Computed values

r²SCAN shifted to the HSE06 gap gives Pr4O4S3 (Amm2) a refractive index at long wavelengths of 2.28, an electronic permittivity of 5.19, a refractive index at 589 nm of 2.38, a birefringence at long wavelengths of 0.368, a birefringence at 589 nm of 0.478 and a Abbe number of 16.
r²SCAN shifted to the HSE06 gap gives Fr2Na2IrO4 (C2/m) a refractive index at long wavelengths of 2.01, an electronic permittivity of 4.04, a refractive index at 589 nm of 2.15, a birefringence at long wavelengths of 0.128, a birefringence at 589 nm of 0.162 and an onset of direct absorption at 1 per μm of 2.17 eV.
r²SCAN+rVV10 shifted to the HSE06 gap gives KSO2Br (Pmmn) a refractive index at long wavelengths of 2.00, an electronic permittivity of 3.98, a refractive index at 589 nm of 2.31, a birefringence at long wavelengths of 0.726, a birefringence at 589 nm of 1.352 and an onset of direct absorption at 1 per μm of 2.70 eV.
r²SCAN shifted to the HSE06 gap gives Na2ReN3 (Cmc21) a refractive index at long wavelengths of 2.21, an electronic permittivity of 4.89, a refractive index at 589 nm of 2.35, a birefringence at long wavelengths of 0.109, a birefringence at 589 nm of 0.129 and a Abbe number of 9.8.
r²SCAN shifted to the HSE06 gap predicts that monoclinic CuNb2O6 (P21/c) has a refractive index at long wavelengths of 2.18, an electronic permittivity of 4.75, a refractive index at 589 nm of 2.23, a birefringence at long wavelengths of 0.149, a birefringence at 589 nm of 0.160 and a Abbe number of 31.
r²SCAN+rVV10 shifted to the HSE06 gap predicts that Au3TaSe4 (P-43m) has a refractive index at long wavelengths of 2.82, an electronic permittivity of 7.93, a refractive index at 589 nm of 3.21, an onset of direct absorption at 1 per μm of 1.78 eV, a calculated onset above band gap of 0.49 eV and an onset of direct absorption at 10 per μm of 2.68 eV.
r²SCAN shifted to the HSE06 gap predicts that Na4Sc3NpS8 (R-3m) has a refractive index at long wavelengths of 2.47, an electronic permittivity of 6.08, a refractive index at 589 nm of 2.73, a birefringence at long wavelengths of 0.400, a birefringence at 589 nm of 0.613 and an onset of direct absorption at 1 per μm of 1.44 eV.
r²SCAN shifted to the HSE06 gap predicts that Na5AlS4 (P21/m) has a refractive index at long wavelengths of 1.90, an electronic permittivity of 3.60, a refractive index at 589 nm of 1.96, a birefringence at long wavelengths of 0.007, a birefringence at 589 nm of 0.009 and a Abbe number of 20.
r²SCAN+rVV10 shifted to the HSE06 gap predicts that NH4InCl4 (I41/a) has a refractive index at long wavelengths of 1.68, an electronic permittivity of 2.82, a refractive index at 589 nm of 1.71, a birefringence at long wavelengths of 0.001, a birefringence at 589 nm of 0.000 and a Abbe number of 38.
r²SCAN shifted to the HSE06 gap gives AgSeO4 (C2/c) a refractive index at long wavelengths of 1.95, an electronic permittivity of 3.81, a refractive index at 589 nm of 2.07, a birefringence at long wavelengths of 0.252, a birefringence at 589 nm of 0.312 and an onset of direct absorption at 1 per μm of 3.01 eV.
r²SCAN+U shifted to the HSE06 gap gives Rb2NiRhF6 (I4/mmm) a refractive index at long wavelengths of 1.64, an electronic permittivity of 2.68, a refractive index at 589 nm of 1.67, a birefringence at long wavelengths of 0.024, a birefringence at 589 nm of 0.049 and a Abbe number of 17.
r²SCAN shifted to the HSE06 gap+SOC gives Cs4Pb3F10 (I4/mmm) a refractive index at long wavelengths of 1.69, an electronic permittivity of 2.86, a refractive index at 589 nm of 1.74, a birefringence at long wavelengths of 0.007, a birefringence at 589 nm of 0.013 and a Abbe number of 18.
r²SCAN shifted to the HSE06 gap gives CaAg(SeO3)2 (C2/c) a refractive index at long wavelengths of 2.02, an electronic permittivity of 4.09, a refractive index at 589 nm of 2.13, a birefringence at long wavelengths of 0.200, a birefringence at 589 nm of 0.583 and an onset of direct absorption at 1 per μm of 2.03 eV.
r²SCAN shifted to the HSE06 gap+SOC predicts that TlUO3F (P21/m) has a refractive index at long wavelengths of 2.08, an electronic permittivity of 4.31, a refractive index at 589 nm of 2.15, a birefringence at long wavelengths of 0.149, a birefringence at 589 nm of 0.131 and a Abbe number of 19.
r²SCAN+rVV10 shifted to the HSE06 gap predicts that Ag4SBr2 (P21/m) has a refractive index at long wavelengths of 2.44, an electronic permittivity of 5.97, a refractive index at 589 nm of 2.75, a birefringence at long wavelengths of 0.156, a birefringence at 589 nm of 0.284 and an onset of direct absorption at 1 per μm of 2.14 eV.
r²SCAN shifted to the HSE06 gap gives CaZrGeO5 (P-1) a refractive index at long wavelengths of 1.85, an electronic permittivity of 3.42, a refractive index at 589 nm of 1.88, a birefringence at long wavelengths of 0.075, a birefringence at 589 nm of 0.082 and a Abbe number of 44.